DFT results

Task: estimate the r²SCAN result for missing O atom near the interface of amorphous HfO2 with amorphous In2O3 (a-HfO2 side, 0.0 Å from interface 1, local coordination 3 Hf + 1 In) (remark: one site in one model; shallow levels aren't counted; a lower structure may be missing).
Answer: charge state stable throughout the band gap of amorphous In2O3 2 e

Q: What does ωB97X-D3(BJ) give for gaseous Nb(NtBu)(NEt2) (name: (tert-butylimido)(diethylamido)niobium) (remark: a ground state's spin is unsure)?
A: The net atomic charge of niobium in the Hirshfeld scheme is 0.48 e, the Hirshfeld (stockholder) charge of the t-BuN moiety is -0.32 e, the Hirshfeld fragment charge q(NEt2) is -0.16 e, the Hirshfeld spin population on the Nb atom is 1.93, the Hirshfeld fragment spin of the tert-butylimide ligand is -0.03 and the spin population on the NEt₂ group from Hirshfeld partitioning is 0.10.

Task: estimate the r²SCAN result for the lithium interstitial in beta-Si3N4.
Answer: Bader charge on Li for defect charge state q = +1 0.91 e

Q: What does a collision-limit estimate on ωB97M-V//PBE0-D3(BJ) with Lindemann falloff give for the gas-phase reaction CpH → Cp + H (remark: not checked against measurements)?
A: The log k upper limit (base 10, k in s⁻¹) at 300 °C and 100 Pa N2 is -13.9.

Task: estimate the ωB97M-V with measured sublimation enthalpies and rev-vdW-DF2's formation energy of the solid result for the reaction Ta((CH3)3CN)(N(CH3)2)3(g) + 2 SiCl4(g) + 1/2 H2(g) → TaSi2(s) + CH3C(CH2)CH3(g) + 2 CH3NCH2(g) + 2 HCN(g) + 8 HCl(g) (remark: this method missed its lab check).
Answer: ΔH_298K for the reaction 11.48 eV

Task: estimate the r2SCAN+rVV10 result for the reaction ethanedithiol → C2H5S2* + H* (by S-H scission; ethanedithiol = 1,2-ethanedithiol) on bare (110) face of tungsten (simulation cell cross-section 1.13 nm²) (remark: not checked against measurements).
Answer: reaction energy before product desorption, relative to the separated reactants -4.74 eV

Q: What does scalar-relativistic Hartree-Fock give for a neutral C atom interacting with a neutral Fe atom in vacuum (spin treatment: unrestricted, state: lowest found) (remark: unlike r2SCAN's)?
A: The number of excess majority-spin electrons at a distance of 0.8 Å is 2.

Q: What does LAK on r2SCAN geometries give for an O vacancy (charge +1; the missing O was bonded to 1 Ga and 2 Zn; nearest metals Ga at 1.6 Å, Zn at 2.0 Å, Zn at 2.4 Å, Ga at 2.7 Å and Ga at 2.7 Å) in melt-quenched amorphous InGaZnO4 (quench rate 270 K/ps) (remark: not checked against measurements; a learned potential made the glass; this form is never the stable one in HSE06)?
A: The standard deviation of the full EPR spectrum due to In, Ga and H hyperfine splittings is 81.9 mT, the overall ESR hyperfine broadening from In, Ga and H nuclei (standard deviation σ, single dominant nucleus excluded) is 9.3 mT and the spin participation ratio (as a fraction of a cell of about 170 atoms) is 0.038.

Q: What does RPBE give for Ag(111) under 3% of biaxial compression?
A: The work function φ is 4.24 eV.

Q: What does a collision-limit estimate on r2SCAN-D4//PBE0-D3(BJ) with Lindemann falloff give for the gas-phase reaction SiI3N(C(CH3)(NCH(CH3)2))(CH(CH3)2) → SiI2N(C(CH3)(NCH(CH3)2))(CH(CH3)2) + I (remark: not checked against measurements)?
A: The log k upper limit (base 10, k in s⁻¹) at 300 °C and 100 Pa N2 is -4.1.

Task: estimate the rev-vdW-DF2 on r2SCAN+rVV10 geometries result for one rhodium atom on an unsupported, defect-free monolayer of 1T-HfSe2 (remark: the same calculation in r2SCAN+rVV10 missed its lab check).
Answer: binding strength at the deepest site, measured from the isolated atom (positive if bound) 4.68 eV

Q: What does rev-vdW-DF2 give for an ordered monolayer of the thiol C12H26S (R-SH → RS* + ½ H2, R = dodecyl) on Cu(100) (clean surface) (remark: this kind of calculation missed its lab check; without the metal adatoms that real thiolates bind)?
A: The packing density with the lowest energy per molecule among 3.94, 4.51 and 5.26 is 3.94 molecules/nm².

Task: estimate the RPBE-D3//r2SCAN+rVV10 result for Mo(CO)6/Si(100)-(2×1)-Cl (one Cl bonded to each dimer atom) (associative (non-dissociative) adsorption at 0.85 nm⁻²) (remark: not checked against measurements).
Answer: E_ads (negative for stable adsorption) -0.31 eV

Q: What does r2SCAN+rVV10//rev-vdW-DF2 give for the reaction Al(CH3)2Cl* + TiI4* → Al(CH3)2ClI* + TiI3* on the Al-terminated Al3Ti(110) surface (remark: this method puts whole depositions too far uphill; an adsorbate has partly split; may include the slab's own magnetism)?
A: The ΔrE for separately adsorbed species is -0.01 eV.

Task: estimate the r2SCAN+rVV10 result for rutile TiO2 with 1 Al for Ti and 1 interstitial Li in 8 formula units (lowest arrangement found, stress-free, space group P1) (remark: not checked against measurements).
Answer: average bond length dav of Ti 1.945 angstrom, smallest nearest-neighbor distance around Ti 1.827 angstrom, effective coordination number (ECoN) of Ti 5.6, maximum displacement d_max of Ti from its ideal site 0.22 angstrom, average bond length dav of Al 1.908 angstrom and smallest nearest-neighbor distance around Al 1.856 angstrom

Task: estimate the GGA-PBEsol result for Zr (0001).
Answer: work function φ 4.28 eV

Task: estimate the ωB97M-V//ωB97X-D3(BJ) result for the Al(NH3)⁺ + Cl dissociation pathway of isolated AlCl(NH3)⁺ (remark: not checked against measurements).
Answer: E_diss at 0 K 2.63 eV

Q: What does harmonic transition-state theory on rev-vdW-DF2 give for the reaction Ru(dmpd)2* + O* → Ru(CH3C(CH)CHC(CH2)CH3)(dmpd)* + OH* on Ru(0001) (dmpd: 2,4-dimethylpentadienyl) (remark: this method missed its lab check on barriers; a lower path, on which other bonds change too, may exist)?
A: The log10 of the forward rate coefficient in s⁻¹ per surface site at 200 °C, for unit coverages of the reactants is 2.7, the log10 of the forward rate coefficient in s⁻¹ per surface site at 300 °C, for unit coverages of the reactants is 4.6, the log10 of the forward rate coefficient in s⁻¹ per surface site at 400 °C, for unit coverages of the reactants is 5.9 and the log10(k_rev/s⁻¹) at 300 °C, per site at unit coverages is -19.7.

Task: estimate the r²SCAN result for a Ga atom (bonded to 5 O; to 4 O without the defect; 2.49 Å from the defect) at interstitial H (charge -1; as a hydroxyl; nearest metals Ga at 2.2 Å, Zn at 2.2 Å, Ga at 2.5 Å, Zn at 2.6 Å and In at 3.1 Å) in amorphous In-Ga-Zn-O (In:Ga:Zn = 4:2:3) (remark: not checked against measurements; a learned potential made the glass; metals trap two of the electrons, and in HSE06 such forms are almost never as stable as charge +1; includes a lasting rearrangement of the glass; without the cell's charged background, about 0.2 eV higher per unit of positive charge; with the core hole its sign may differ).
Answer: Ga 1s XPS binding energy shift (initial-state approximation) referenced to the mean of all Ga sites in the defect-free film -0.27 eV and initial-state Ga 1s core-level binding energy shift relative to the same atom in the defect-free structure -0.12 eV

Task: estimate the transition-state theory on r2SCAN+rVV10 result for PH3 adsorbed on dehydrated amorphous SiO2 with 1.4 free OH groups per nm² and strained, exposed Si atoms (supercell area 1.45 nm², p_gas = 10 Pa) (remark: not checked against measurements; one patch of a glass that a learned potential made; the slab has a lower form).
Answer: log10 of the equilibrium site occupancy (fraction of sites) by the intact molecule at 250 °C, neglecting reactions -6.0

Q: What does r2SCAN on r2SCAN+rVV10 geometries give for a Mg atom (in C5H5Mg; bonded to 5 C, and to 3 O of the surface) of the adsorbed product of the step O-H* + MgCp2 → O-Mg(C5H5)* + CpH on hydroxylated α-Al2O3 (0001) facet with bridge-bonded OH at a surface concentration of 15.3/nm² (θ = 0.73 nm⁻²) (remark: the product may have lower forms)?
A: The atoms-in-molecules (AIM) charge on Mg in the ground state is 1.67 e, the QTAIM charge of Mg in the presence of the core hole, including the hole's charge is 2.27 e and the change in adsorbate Bader electron population from the ground state to the core-hole state (overestimates electron transfer) is 0.21.

Task: estimate the r2SCAN-D4/SMD//B3LYP-D4 result for the aqueous-phase HF attack that cleaves the Y–O bond of the Y-silicate model cluster Y(OH)2(H2O)-OSi(OH)3 (1 M etchant, 3 more waters treated explicitly, bond from the metal to the incoming group forms first) (remark: this method missed its lab check; the change with temperature is unreliable; the metal has fewer neighbors than in many solids, so may react far more easily than its film; the metal may hold too few waters; ωB97M-V's barriers on metals are below measured ones; forms with a further bridge, which can be much lower, were left out).
Answer: log10 of the Eyring rate constant per bond (s⁻¹) at 80 °C and 1 M etchant 7.0

Task: estimate the r2SCAN+rVV10 result for the reaction EtOH → C2H5O* + H* (by C-H scission; EtOH = ethanol) on bare (110) face of molybdenum (simulation cell cross-section 1.12 nm²) (remark: this method missed its lab check on barriers).
Answer: Ea from the adsorbed state 0.70 eV and ΔE‡ relative to the separated reactants -0.39 eV

Task: estimate the ωB97X-D3(BJ) result for the TS of Si(OCH3)3(CH2CH2CH3) + SiH(OSiH3)3 → Si(OCH3)2(CH2CH2CH3)(Si(OSiH3)3) + CH3OH (gas phase) (singlet path; second reactant: a molecular model of a hydride; surface modeled: silica).
Answer: magnitude of the imaginary wavenumber 672 cm^-1, Si–H distance for the extra bond between the two reactants 1.97 angstrom, Mayer bond order of the additional Si–H bond between the two reactants 0.16 and total Hirshfeld charge of the reactant 1 fragment 0.19 e

Task: estimate the harmonic transition-state theory on r2SCAN+rVV10//rev-vdW-DF2 result for the reaction Rh(MeCp)(chd)* → Rh(chd)* + (MeCp)* on Rh(211) (chd: 1,3-cyclohexadiene) (remark: the same calculation in rev-vdW-DF2 missed its lab check on barriers; no saddle, as the path falls straight to the products; the slab's lower magnetic state isn't used).
Answer: log10 k_fwd (s⁻¹) at 200 °C 12.1, log10 k_fwd (s⁻¹) at 300 °C 12.3, log10 k_fwd (s⁻¹) at 400 °C 12.4, log10(k_rev/s⁻¹) at 300 °C, per site at unit coverages -6.1 and log10 of the reactive sticking probability at 300 °C 0.0

Task: estimate the HSE06 on r2SCAN geometries result for an O atom (bonded to 3 Ga; 2.64 Å from the defect) at an O vacancy (charge 0; the missing O was bonded to 3 Ga; nearest metals Ga at 1.3 Å, Ga at 1.7 Å, Ga at 3.0 Å, Ga at 3.2 Å and Ga at 3.3 Å) in a-Ga2O3 (remark: such values missed their lab check; a learned potential made the glass; includes a lasting rearrangement of the glass).
Answer: ¹⁷O quadrupolar coupling constant C_Q 5.07 MHz

Q: What does r2SCAN+rVV10 give for an isolated slab with 3 metal-atom layers built from bulk ferroelectric Pca21 HfO2 in the (101) orientation (polar c axis, bare surfaces, positive and negative faces defined by the polarization before relaxation) (remark: not checked against measurements; the film left that phase as it relaxed, and what it became depends on the search; the k-mesh can miss a band edge)?
A: The ionisation energy of the positively polarised face is 7.14 eV, the ionization energy (IE) at the face with negative polarization charge is 7.14 eV, the electron affinity E_vac − EC on the side with positive bound polarization charge is 3.18 eV, the EA (negative polar face) is 3.18 eV and the theoretical Eg (counting any surface states) is 3.96 eV.

Q: What does dielectric-dependent range-separated hybrid r2SCAN give for C substituting for Te in free-standing monolayer 2H-WTe2?
A: The ground-state charge for electron chemical potential at midgap is 0.00 e, the largest stable q (signed) is 0.00 e and the most negative stable charge state is -1 e.

Q: What does RPBE//r2SCAN+rVV10 give for the reaction SiH3* + H* → SiH2* + H2(g) (elimination from an adsorbed fragment; the group's H leaves with the other site's H) at two bonded surface atoms (Ge-SiH3 and Ge-H) on otherwise H-covered Si(110) (1.25 nm² cell) (remark: not checked against measurements; the path's product lies well above the lowest)?
A: The energy change of reaction, final state = separated products is 1.60 eV, the energy of reaction to the adsorbed products (desorption not included) is 1.63 eV and the energy of desorption of the gaseous product is -0.02 eV.

Task: estimate the LC-ωPBE-D3(BJ)/SMD//B3LYP-D4 result for the aqueous cleavage of the In-As bond of In(OH)2(H2O)-AsH2 (a cluster model of InAs) by water (helped by NH3) (3 further explicit waters, etchant at 1 mol/L, a path on which the metal first binds the new group) (remark: this method missed its lab check; includes the metal's uptake of water; the metal may hold too few waters).
Answer: free energy of the pre-reaction complex with respect to the isolated reactants at 25 °C -11.6 kJ/mol, G_rel of the 1st TS (forming In–N bond, 25 °C, zero at separated reactants) 8.9 kJ/mol, Gibbs energy change at 25 °C from the separated reactants to the first intermediate (bond uncleaved, metal bearing a new group other than water) -24.1 kJ/mol, Gibbs free energy of TS2 (3 H transfers) relative to the separated reactants at 25 °C 70.0 kJ/mol, G(INT2) − G(separated reactants) at 25 °C (bond intact, new non-aqua ligand on the metal) 15.2 kJ/mol and Gibbs free energy of TS3 (In-N bond cleavage) relative to the separated reactants at 25 °C 50.5 kJ/mol

Q: What does r²SCAN give for amorphous In2O3 containing an H_i defect (q = -1, H attached to an O that binds In at 2.19 Å, 2.34 Å and 2.37 Å, with the second-nearest O 1.81 Å from H) (remark: a learned potential made the glass; this method's wavenumbers just missed their lab check)?
A: The harmonic ν(O-H) is 3216 cm^-1, the length of the O–H bond is 0.992 angstrom and the Bader charge of the hydrogen atom is 0.62 e.

Q: What does scalar-relativistic r2SCAN give for a neutral Mn atom interacting with a neutral Tl atom in vacuum (spin treatment: unrestricted, state: lowest found)?
A: The ⟨S^2⟩ at 2.2 Å separation is 6.55, the ⟨S^2⟩ at 2.4 Å separation is 6.69 and the ⟨S^2⟩ at 2.6 Å separation is 6.79.